{"compound": "B2 VRu", "space_group": "Pm-3m", "system": "Sb substituting for V, 1 in 16", "method": "r²SCAN", "energy of substitution [eV]": -0.3}
{"compound": "Ni5O8", "space_group": "C2/m, no. 12", "system": "point defect V_Ni^0 (site 3 of 3), calculated in a cell of 26 atoms", "method": "r²SCAN", "remark": "not the ground state; doubtful: two programs disagree under PBEsol", "total spin magnetic moment of the cell [μB]": 4}
{"compound": "RhPd2Cu5", "space_group": "I4/mmm, no. 139", "method": "PET-MAD-S 1.6 (machine-learned potential)", "remark": "without LO-TO splitting", "highest optical phonon frequency at Γ [cm-1]": 243}
{"compound": "Ti2RuSi2", "system": "(100) film, about 9 Å thick (on the ordered crystal's own axes)", "method": "PBEsol", "lattice constant a [angstrom]": 3.779, "cell length b [angstrom]": 6.148, "average distance from each atom to its closest neighbor [angstrom]": 2.458, "thickness d from the bottommost to the topmost atom [angstrom]": 8.124}
{"compound": "BiNO4", "space_group": "Aem2, no. 39", "system": "2D form, number of layers: 2", "method": "HSE06+D3", "computed direct band gap [eV]": 4.475}
{"compound": "Ca5Ge3H", "space_group": "Fmmm, no. 69", "system": "point defect Si_Ge (9-fold site), 1 of 12 replaced", "method": "r²SCAN+SOC", "electronic density of states near the Fermi level (within about 0.4 eV) [states/eV per atom]": 0.469}
{"compound": "BaRu2O6(11-20)", "space_group": "P-31m, no. 162", "system": "7.9 Å thin film", "method": "PBEsol", "WF [eV]": 5.0}
{"compound": "Rb2NaHgF6(100)", "space_group": "I4/m, no. 87", "system": "9.2 Å thin film", "method": "PBEsol", "γ_surf [J m-2]": 0.3}
{"compound": "Au8Zn2Sn(100)", "space_group": "C2/m, no. 12", "system": "14.1 Å thin film", "method": "optB88-vdW", "electronic density of states near the Fermi level (within about 0.2 eV) [states/eV per atom]": 0.291}
{"compound": "Ge3C", "system": "thin film exposing the (11-20) face, roughly 7 Å in thickness, corresponding to a {110} face of the cubic parent", "method": "optPBE-vdW", "computed E_gap [eV]": 0.0}
{"compound": "AuGaSe2", "space_group": "P42/m, no. 84", "method": "PBEsol", "formation energy [eV atom⁻¹]": -0.3}
{"compound": "Ca8Pt5Au", "space_group": "I-4, no. 82", "system": "point defect V_Ca^0 (site 1 of 2), pure-element reservoirs, 28-atom supercell", "method": "PET-OMat-S (machine-learned potential)", "defect formation enthalpy ΔHf [eV]": 1.6}
{"compound": "Pt2AgB(110)", "space_group": "P21/m, no. 11", "system": "12.5 Å thin film", "method": "r²SCAN", "WF [eV]": 5.0}
{"compound": "CaMgAl(10-10)", "space_group": "P-62m, no. 189", "system": "13.5 Å thin film", "method": "HSE06", "computed E_gap [eV]": 0.0}
{"compound": "Hf4ZnGeC2", "space_group": "P-6m2", "system": "Ti substituting for Hf (site 2 of 2), 1 in 16", "method": "r²SCAN", "lattice constant a [angstrom]": 3.268, "cell length c [angstrom]": 13.76, "average nearest-neighbor distance at the 3-coordinate dopant site [angstrom]": 2.168, "ΔV/V (per-atom volumes) [%]": -1.095}
{"compound": "Al2SiSe", "space_group": "I-42d, no. 122", "method": "PBEsol", "elastic stiffness c33 [GPa]": 94.99, "elastic stiffness c44 [GPa]": 39.68, "VRH Poisson's ratio": 0.288, "longitudinal wave speed cL in a polycrystal [km/s]": 6.048, "transverse acoustic velocity vT in polycrystalline form [km/s]": 3.302, "Debye temperature from elastic wave velocities [K]": 383.8}
{"compound": "Sr4CaCdPNBi2", "space_group": "P4mm, no. 99", "method": "SevenNet-l3i5 (machine-learned potential)", "volume [Å³/atom]": 31}
{"compound": "IrB", "space_group": "P4/nmm", "system": "(100) surface, 17.1 Å film", "method": "HISS", "remark": "doubtful: it includes the strain energy of another functional's geometry", "γ_surf [J m-2]": 2.7}
{"compound": "SrHgPb(11-20)", "space_group": "P63mc, no. 186", "system": "10.0 Å thin film", "method": "PET-OMat-S (machine-learned potential)", "γ_surf [J m-2]": 0.5}
{"compound": "Fr6Rb2Cu5Ag3", "space_group": "Fmmm", "method": "BEEF-vdW", "remark": "doubtful: it includes the strain energy of another functional's geometry", "formation energy [eV atom⁻¹]": 0.2}
{"compound": "Y3PSb2", "space_group": "Fmmm, no. 69", "method": "HSE06", "Debye temperature from elastic wave velocities [K]": 314.4}
{"compound": "Rh3Ga(100)", "space_group": "Pmmn, no. 59", "system": "6.6 Å thin film", "method": "HSE06", "remark": "doubtful: it includes the strain energy of another functional's geometry", "γ_surf [J m-2]": 1.7}
{"compound": "Sc5Ag4In", "space_group": "P4/mmm, no. 123", "method": "PBEsol", "formation energy [eV atom⁻¹]": -0.3}
{"compound": "eulytine (Bi4Si3O12)", "system": "point defect Ir_Si, 1 of 6 replaced", "method": "r²SCAN", "remark": "doubtful", "energy of substitution [eV]": 9.4}
{"compound": "RuCoAl2", "space_group": "Pmm2", "system": "neutral Ru-on-Co antisite (next to 8 Al, 4 Co and 2 Ru), 24-atom cell", "method": "PBEsol", "electronic density of states near the Fermi level (within about 0.4 eV) [states/eV per atom]": 0.628}
{"compound": "InAl3B2As6", "space_group": "P1", "system": "Pb substituting for Al (site 2 of 3), 1 in 6", "method": "r²SCAN", "lattice constant a [angstrom]": 3.904, "cell length b [angstrom]": 6.677, "cell length c [angstrom]": 10.57, "average nearest-neighbor distance at the 4-coordinate dopant site [angstrom]": 2.711, "ΔV/V (per-atom volumes) [%]": 2.709}
{"compound": "BiIn3Sb2Te9", "space_group": "P1", "system": "neutral Te vacancy (site 3 of 9), 30-atom cell, from the pure elements", "method": "rev-vdW-DF2", "remark": "doubtful: it includes the strain energy of another functional's geometry", "defect formation enthalpy ΔHf [eV]": 1.4}
{"compound": "Pt8PdCu2(001)", "space_group": "C2/m, no. 12", "system": "11.8 Å thin film", "method": "r²SCAN", "γ_surf [J m-2]": 2.0}
{"compound": "TiRuP", "space_group": "P-62m, no. 189", "method": "r²SCAN+SOC", "electronic density of states near the Fermi level (within about 0.2 eV) [states/eV per atom]": 0.693}
{"compound": "ordered CdS0.25Se0.625Te0.125", "space_group": "Cm, no. 8", "system": "point defect V_Se^0 (site 2 of 5), calculated in a cell of 32 atoms", "method": "r²SCAN+D4", "computed largest gap near EF [eV]": 1.088, "computed highest occupied to lowest unoccupied eigenvalue gap [eV]": 1.088}
{"compound": "ordered In0.2Ga0.8P0.2Sb0.8(11-20)", "space_group": "R3m, no. 160", "system": "4.3 Å thin film", "method": "HSE06", "CBM depth below vacuum [eV]": 3.6}
{"compound": "HfRhSn", "space_group": "P-62c, no. 190", "system": "point defect V_Rh^0 (9-fold site), pure-element reservoirs, 36-atom supercell", "method": "PBEsol", "defect formation enthalpy ΔHf [eV]": 2.0}